With PBEsol, we obtain for Re_2/α-cristobalite SiO2(101) with 4.9 single Si–OH groups per nm² (no reaction with the surface) (remark: the same calculation in r2SCAN+rVV10 missed its lab check; rests on an intact structure that is metastable against reacting with the surface) a relative energy of the upright or heaped isomer with respect to the flat-lying isomer of -0.59 eV.
Calculations on C diffusion along the Σ13 (31-40)[0001] symmetric tilt grain boundary in hcp Ru with RPBE (remark: the same calculation in r2SCAN missed its lab check) yield a relative stability of substitutional C (energy above the lowest-energy C state there) of 0.92 eV and a relative stability of the C interstitial (energy above the lowest-energy C state there) of 0.00 eV.
With harmonic transition-state theory on optB88-vdW//rev-vdW-DF2, we obtain for Rh(acac)(CO)2* → Rh(CO)2* + acac* (acac = acetylacetonate) on Rh(211) with a preadsorbed CO layer of 7.3 per nm² (1.78 nm² cell, acac: acetylacetonate) (remark: the same calculation in rev-vdW-DF2 missed its lab check on clean surfaces' barriers; may be too fast, as any rise to the separated fragments isn't counted) a decadic logarithm of the forward rate coefficient in s⁻¹ at 200 °C of 6.1, a decadic logarithm of the forward rate coefficient in s⁻¹ at 300 °C of 7.3, a decadic logarithm of the forward rate coefficient in s⁻¹ at 400 °C of 8.2 and a log10 of the reactive sticking probability at 300 °C, assuming no blocking by the layer of 0.0.
Calculations on Pt on Al's site in wurtzite AlN (P63mc) (charge -2, spin 1/2, about C1 symmetry, nucleus: N with 3 Al at 1.80 to 1.85 Å and 1 Pt at 2.18 Å, 2.18 Å from the atom with the most spin) with HSE06 yield a ¹⁴N Fermi contact hyperfine constant of 10.7 MHz, a nitrogen-14 anisotropic hyperfine parameter (A∥ − a)/2 of 4.91 MHz, a quadrupolar coupling constant CQ for nitrogen-14 of 1.73 MHz, a quadrupole asymmetry parameter of 0.20, a spin density integrated over the atom's Voronoi cell of 0.097 electrons and a net s-electron spin within the atom's projector augmented-wave sphere of 0.005 electrons.
With r²SCAN ΔSCF on r²SCAN+rVV10 geometries, we obtain for a Hf atom (in C2H6HfN; bonded to N, and to 4 O of the surface) of the adsorbed product of the step O-H* + (O)2Hf(NMe2)2* → (O)3Hf(NMe2)* + HNMe2 (earlier: Hf(NMe2)4 binds at O-H and loses NMe2 as HNMe2, then the grafted group loses NMe2 as HNMe2 to another O-H) on hydroxylated (001) face of monoclinic-phase HfO2 bearing 7.6 bridging OH groups per square nanometer (adsorption density 0.95 nm⁻²) (remark: its lab check passed, but had no case like this; the product may have lower forms; less sure for a transition metal in a compound) a ΔBE(Hf 4f7/2) vs. the substrate peak of -0.95 eV, an initial-state Hf 4f7/2 chemical shift referenced to the substrate signal of -1.19 eV and a final-state (screening) contribution to the Hf 4f7/2 binding energy shift from the substrate line of 0.24 eV.
With r²SCAN+rVV10, we obtain for the etch step *Pd + *F → PdF(g) (the Pd is an adatom, and takes F from the terrace) on Pd(111) + 1.0 F nm⁻² (terrace) (periodic surface cell, 1.05 nm² in area) (remark: not checked against measurements; r2SCAN+rVV10's magnetism here may be an artefact; the open-shell product is less sure) an energy of reaction with the products at infinite separation of 2.93 eV and a desorption energy of the product molecule of 3.02 eV.
Calculations on interstitial H at the Ga core of the 60° perfect dislocation in gallium(III) arsenide (GaAs) (F-43m, no. 216) (Burgers vector 1/2⟨110⟩, line along ⟨110⟩, glide plane (111), core structure: glide set, with a 5/7 ring and a single period, one defect per 16.0 Å of line) with r²SCAN (remark: this method missed its lab check in Si; includes the potential of a charged line, which depends on the cell) yield a binding energy to the dislocation (positive = attractive) for a mid-gap Fermi level, charge state -1 at the core and +1 in the bulk of 1.29 eV, a binding energy to the dislocation in charge state +1 (positive = attractive) of 0.63 eV and a binding energy to the dislocation in charge state -1 (positive = attractive) of 1.74 eV.
With PBEsol, we obtain for atomic hydrogen adsorbed on the (110) surface of nickel monoaluminide (NiAl) (Pm-3m, no. 221) (unreconstructed vicinal (5 4 -1) surface, steps along [1-11], terrace width 10.5 Å, one H per 9.9 Å of step length, H at a mid-terrace site coordinated to 1 terrace Ni) a height above the unrelaxed terrace, the lower of its 2 distinct values of 1.15 Å, a height above the unrelaxed terrace, the higher of its 2 distinct values of 1.41 Å, a shortest H-Ni interatomic distance, lower of 2 distinct values of 1.49 Å and a distance from hydrogen to the closest nickel atom (greater of 2 distinct values) of 1.56 Å.
Calculations on a C atom (in C8H18N2Ni; bonded to 2 N and C) of the adsorbed product of the step Si-H* + Ni(iPr-amd)2 → Si-Ni(iPr-amd)* + HiPr-amd (iPr-amd = N,N'-diisopropylacetamidinato) on Si(100)-(2×1) with the dangling bond of every dimer atom saturated by one H (adsorption density 0.85 nm⁻²) with PBEsol ΔSCF on r²SCAN+rVV10 geometries (remark: not checked against measurements; the product may have lower forms; less sure, as electrons probably drifted into a level that the hole pulls down) yield a shift in C 1s core ionisation energy relative to carbon attached to 4 H in CH4 gas of 0.29 eV.
With r²SCAN+rVV10, we obtain for a vacuum-separated Hf0.5Zr0.5O2 (-111) slab containing 6 cation layers and constructed from the monoclinic structure (space group P21/c) (plane-by-plane Hf–Zr alternation, no passivation, Zn_Hf ×1 and V_O ×1 per 44 Å², dopants in the second cation plane) (remark: this method missed its lab check) a segregation energy from the film center, negative if favorable of -0.555 eV per Zn.
Calculations on an ordered monolayer of the carboxylic acid C7H5F9O2 (R-COOH → RCOO* + ½ H2, R = 1H,1H,2H,2H-perfluorohexyl) on bare Mo(110) (3.58 molecules per nm², 1 per cell) with r²SCAN+rVV10 on rev-vdW-DF2 geometries (remark: this kind of calculation missed its lab check; such changes were mostly too negative; a carboxylate has bent over, and binds through its carbon too) yield a work-function modification Δϕ due to the coating of 0.74 eV.
With RPBE-D3(0) on r²SCAN+rVV10 geometries, we obtain for a single Cl atom on a freestanding h-BN monolayer with one N vacancy (transition state for passage through the defect, whose two faces differ after relaxation, one taken as the upper) a total m_spin of 0.00 Bohr magnetons, a magnitude of the largest atomic moment opposing the main one, in its PAW sphere of 0.33 Bohr magnetons and a largest on-site moment in the PAW sphere, magnitude of 0.33 Bohr magnetons.
Calculations on an In atom (with a share of the trapped electrons; neighbours O at 2.07, 2.40, 2.41 and 2.46 Å; nearest metal In at 3.00 Å; 1.59 Å from the defect) at an O vacancy (charge 0; the missing O was bonded to 3 In and 1 Zn; nearest metals In at 1.6 Å, In at 2.1 Å, In at 2.4 Å, Zn at 2.7 Å and In at 3.7 Å) in amorphous indium-zinc oxide (2:1 In:Zn) with r²SCAN ΔSCF (remark: not checked against measurements; a learned potential made the glass; it may ionize in a larger cell) yield a ΔBE(In 3d) relative to the In mean in the defect-free film of -0.47 eV.
Calculations on the 12 O atoms (those within 4 Å of the defect) at an O vacancy (charge 0; the missing O was bonded to 3 In and 1 Zn; nearest metals In at 1.7 Å, Zn at 1.9 Å, In at 2.5 Å, In at 2.6 Å and In at 3.2 Å) in amorphous oxide with a metal composition of In:Ga:Zn = 2:1:3 with r²SCAN (remark: not checked against measurements; a learned potential made the glass; includes a lasting rearrangement of the glass) yield a mean initial-state ΔEB(O 1s) relative to the same atoms with no defect of 0.07 eV.
With HSE06 on r²SCAN geometries, we obtain for an In atom (neighbours O at 2.00, 2.06, 2.07 and 2.14 Å; nearest metal Zn at 3.34 Å; 2.29 Å from the defect) at an O vacancy (charge +2; the missing O was bonded to 1 In, 1 Ga and 1 Zn; nearest metals Zn at 1.8 Å, In at 2.3 Å, Ga at 2.5 Å, Ga at 3.5 Å and In at 4.0 Å) in low-density a-InGaZnO4 (ρ = 5.24 g/cm³) (remark: such values missed their lab check, which had only other elements; a learned potential made the glass; includes a lasting rearrangement of the glass; the sign means little, as η is near 1) a C_Q(¹¹⁵In) of -282 MHz and a η (EFG) of 0.95.
With HSE06//r²SCAN+rVV10, we obtain for the removal of one surface atom as SiF3(g) on H-saturated 4H-SiC(000-1) (one H on each topmost C) after 6.1 HF/nm² of adsorption (periodic surface cell, 0.98 nm² in area) (remark: not checked against measurements; a rebuilt layer, which a real surface needn't reach; an upper bound; on the hexagonally stacked one of this polytype's two terraces) a lowest-energy removal cost among the sites examined, any ligands taken off the surface of 3.52 eV.